Computed values

r2SCAN run on monoclinic dysprosium iron phosphide (Dy2Fe12P7) (Pm) finished: Dy 5d electron count per atom (filled states) = 2.6, band center ε_5d − EF of occupied Dy states = -3.73 eV, Fe 3d electron count per atom (filled states) = 6.8, band center ε_3d − EF of occupied Fe states = -2.91 eV, P 3p electron count per atom (filled states) = 3.9, band center ε_3p − EF of occupied P states = -5.30 eV